Computed values

formula; symmetry; functional; volume [Å³/atom]
YScN2; P4/mmm; PET-MAD-S 1.6 (machine-learned potential); 13.1